Simulation summary

HSE06 run on Zn2Au2Pd [R-3m], -1% biaxial strain in the (0001) plane finished: lowest Γ-point phonon frequency excluding acoustic modes (imaginary reported as negative) = 97.46 1/cm